First-principles data

Task: estimate the DFT-r2SCAN result for the (110) face of wolframite-type MoZnO₄ (3.6 Å thick film).
Answer: ionization energy 7.87 eV